## NbMoS3Se in P3m1, at 0.5 GPa
PBE+D3(BJ) results
calculated bandgap: 0.00 eV

## Ir1 La1 P1 in I4₁md, tetragonal, -2.25% equibiaxial strain in (110)
DFT-PBEsol results
mean density of states in a window of roughly ±0.2 eV centred on E_F: 0.665 states/eV per atom
E(ε) − E(0): 14.99 meV atom⁻¹
mean biaxial stress (tension positive): -5.288 GPa

## copper(II) chloride (CuCl₂) in Fm3̄m, cubic
SevenNet-0 (machine-learned potential) results
remark: doubtful: it includes the strain energy of another functional's geometry
structural energy difference relative to the P21/c form: 299.6 meV atom⁻¹

## Hf1 Li1 in P6̄m2, hexagonal
DFT-PBEsol results
mean density of states in a window of roughly ±0.2 eV centred on E_F: 1.072 states/eV per atom
average band velocity magnitude at E_F: 3.650 10⁵ m/s